Calculated properties

Task: estimate the HSE06 hybrid DFT result for monoclinic Pb2Te7O16 [C2, #5].
Answer: theoretical band gap 3.84 eV

Task: estimate the r²SCAN+rVV10 result for cubic ThTc3C (thorium technetium carbide) [Pm-3m, #221].
Answer: total magnetic moment per atom 0.00 μB/atom

Q: What does r2SCAN meta-GGA give for trigonal Zr3C2N [P-3m1, #164]?
A: The shear modulus G is 182 GPa and the E-modulus is 436 GPa.

Q: What does r²SCAN+U+rVV10 give for CaCuO2 [P4/mmm]?
A: The volume per atom is 11.5 Å³/atom.

Q: What does r²SCAN+D4 give for rhombohedral Bi2Po5 [R-3m, #166]?
A: The total magnetic moment per atom is 0.00 μB/atom.

Q: What does r2SCAN meta-GGA give for LiMg2Nb3B12 [P6/mmm]?
A: The total magnetic moment per atom is 0.00 μB/atom.

Task: estimate the r²SCAN+U result for Ni3Au6O14 [P1].
Answer: volumetric mass density 7.16 g/cm³ and decomposition energy (negative if stable) 129 meV atom⁻¹

Q: What does r2SCAN meta-GGA give for orthorhombic MgRhAl4 intermetallic [Pmma, #51]?
A: The volume per atom is 17.1 Å³/atom.